| Crystal | Symmetry | System | Method | Remark | Result |
|---|---|---|---|---|---|
| ZrCu3 | P63/mmc, #194 | - | MS0 | - | computed electronic band gap 0.00 eV |
| HfVS2Se2 | Cm | - | rVV10 | - | net spin moment 0.18 μB/atom |
| ordered AlP0.5Sb0.5 (11-20) surface | R3m, #160 | thickness t = 6.2 Å | BEEF-vdW | - | electron affinity χ 5.08 eV |
| BaFeRhP2 (100) surface | I-4m2, #119 | thickness t = 3.8 Å | DFT (r2SCAN) | - | nearest-neighbor distance averaged over all atoms 2.433 Å; film thickness (nucleus to nucleus) 3.315 Å; smallest interatomic separation 2.228 Å |
| PdCu3 (100) surface | I4/mmm, #139 | thickness t = 5.5 Å | MEAM (force field) | - | surface energy σ 1.52 J/m2 |
| CaCu5-type SrPt5 | - | Co incorporated on the Pt sublattice (6-fold site), sublattice concentration 1/30 | DFT (r2SCAN) | - | DOS near EF (about ±0.4 eV) 0.697 states/eV per atom; spin polarisation in the vicinity of the Fermi level -7.88 %; max. atomic spin moment ms 2.138 μB |
| Mg2CdHg4Te7 | Cm | neutral Hg vacancy (site 1 of 4), 42-atom cell | WC | doubtful | computed max. energy gap near EF 0.329 eV |
| PbSnSe2 | P4/nmm | - | hybrid DFT (HSE06) | doubtful: it includes the strain energy of another functional's geometry | E_form -0.49 eV per atom |